formula & system & method & remark & result \\
\hline
intermediate that forms as HBr cleaves the Ga–N bond of an aqueous Ga(OH)$_2$(H$_2$O)-NH$_2$ cluster representing GaN & 3 further explicit waters, etchant at 1 mol/L, its parts already together, a path on which the metal first binds the new group; at this point: with the bond whole and a new group other than water on the metal & ωB97M-V/SMD//B3LYP-D4 & - & WBI of the Ga–N bond to the leaving group 0.48; IAO charge on the central Ga atom 1.17 e; IAO atomic charge on the departing N atom -0.79 e; Ga–Br Wiberg index for the newly created bond 0.89 \\
first transition state (TS1) in the aqueous reaction of F⁻ with Ga(OH)$_2$(H$_2$O)-NHGa(OH)$_2$(H$_2$O) (GaN model cluster, Ga-N scission) & 3 further explicit waters, etchant at 1 mol/L, a path on which the metal first binds the new group; at this point: Ga-F forms & ωB97M-V/SMD//B3LYP-D4 & - & WBI of the Ga–N bond to the leaving group 0.54; IAO charge on the central Ga atom 1.34 e; IAO atomic charge on the departing N atom -0.96 e; bond order (Wiberg) of the nascent Ga–F bond 0.15 \\
the transition state in the aqueous cleavage of the Ga-N bond of GaCl2(H2O)-NH2 (a cluster model of GaN) by acid hydrolysis with H3O⁺ & 3 further explicit waters, etchant at 1 mol/L, hydrolysis; at this point: Ga-N breaks and H transfer & ωB97M-V/SMD//B3LYP-D4 & - & WBI of the Ga–N bond to the leaving group 0.13; IAO charge on the central Ga atom 1.06 e; IAO atomic charge on the departing N atom -0.83 e \\
the first transition state in the aqueous cleavage of the Ga-N bond of [Ga(OH)3-NH2]⁻ (a cluster model of GaN in an alkali) by H2O2 (keeping its O-O bond) & 3 further explicit waters, etchant at 1 mol/L, a path on which the metal first binds the new group; at this point: Ga-O forms & ωB97M-V/SMD//B3LYP-D4 & - & WBI of the Ga–N bond to the leaving group 0.44; IAO charge on the central Ga atom 1.31 e; IAO atomic charge on the departing N atom -0.78 e; bond order (Wiberg) of the nascent Ga–O bond 0.10 \\
the first transition state in the aqueous cleavage of the Ga-N bond of GaCl2(H2O)-NH2 (a cluster model of GaN) by H3PO4 & 3 further explicit waters, etchant at 1 mol/L, a path on which the metal first binds the new group; at this point: Ga-O forms & ωB97M-V/SMD//B3LYP-D4 & - & WBI of the Ga–N bond to the leaving group 0.50; IAO charge on the central Ga atom 1.05 e; IAO atomic charge on the departing N atom -0.78 e; bond order (Wiberg) of the nascent Ga–O bond 0.15 \\
first transition state for Ga–N bond cleavage in GaCl$_2$(H$_2$O)-NH$_2$ (GaN cluster model) by HCl in water & 3 further explicit waters, etchant at 1 mol/L, its parts already together, a path on which the metal first binds the new group; at this point: Ga-Cl forms & ωB97M-V/SMD//B3LYP-D4 & - & WBI of the Ga–N bond to the leaving group 0.51; IAO charge on the central Ga atom 0.99 e; IAO atomic charge on the departing N atom -0.78 e; bond order (Wiberg) of the nascent Ga–Cl bond 0.30 \\
transition state in the aqueous cleavage of the Ga-N bond of [Ga(OH)3-NH2]⁻ (a cluster model of GaN in an alkali) by OH⁻ & 3 further explicit waters, etchant at 1 mol/L, hydrolysis; at this point: Ga-N breaks & ωB97M-V/SMD//B3LYP-D4 & continuum solvation is poor at so high a charge & WBI of the Ga–N bond to the leaving group 0.19; IAO charge on the central Ga atom 1.26 e; IAO atomic charge on the departing N atom -0.81 e \\
first transition state for cleavage of the Ga–N bond in the GaN cluster model Ga(OH)$_2$(H$_2$O)-NHGa(OH)$_2$(H$_2$O) by HF$_2$⁻ in aqueous solution & 3 further explicit waters, etchant at 1 mol/L, a path on which the metal first binds the new group; at this point: Ga-F forms & ωB97M-V/SMD//B3LYP-D4 & - & WBI of the Ga–N bond to the leaving group 0.51; IAO charge on the central Ga atom 1.33 e; IAO atomic charge on the departing N atom -0.95 e; bond order (Wiberg) of the nascent Ga–F bond 0.16 \\
second TS of Cl⁻-induced Ga–N bond scission in aqueous Ga(OH)$_2$(H$_2$O)-NHGa(OH)$_2$(H$_2$O) (a molecular model of GaN) & 3 further explicit waters, etchant at 1 mol/L, a path on which the metal first binds the new group; at this point: Ga-N breaks & ωB97M-V/SMD//B3LYP-D4 & - & WBI of the Ga–N bond to the leaving group 0.11; IAO charge on the central Ga atom 1.18 e; IAO atomic charge on the departing N atom -0.99 e \\
intermediate (INT) along the aqueous-phase pathway for Ga–N bond breaking by the H$_2$PO$_4$⁻ anion in the Ga(OH)$_2$(H$_2$O)-NHGa(OH)$_2$(H$_2$O) cluster model of GaN & 3 further explicit waters, etchant at 1 mol/L, a path on which the metal first binds the new group; at this point: with the bond whole and a new group other than water on the metal & ωB97M-V/SMD//B3LYP-D4 & - & WBI of the Ga–N bond to the leaving group 0.51; IAO charge on the central Ga atom 1.34 e; IAO atomic charge on the departing N atom -0.96 e \\